Computed values

Ba3MgRu2O9 (P-3m1) was studied in r²SCAN, where its one-dimensional rms displacement of Ba atoms at 0 K equals 0.034 Å, its one-dimensional rms displacement of Mg atoms at 0 K equals 0.051 Å, its one-dimensional rms displacement of Ru atoms at 0 K equals 0.029 Å and its one-dimensional rms displacement of O atoms at 0 K equals 0.057 Å.
calcium tartrate (CaH4C4O6) (C222_1, no. 20) was studied in r²SCAN, where its refractive index for polarisation parallel to the a-axis equals 1.708, its index of refraction for b-polarized light equals 1.678 and its refractive index for light polarized along the c axis equals 1.549.